At the r²SCAN+SOC level, YVO<sub>2</sub>(SeO<sub>3</sub>)<sub>2</sub> (No. 39) shows a undoped Seebeck coefficient with scattering by density of states (900 K) of 460 μV/K.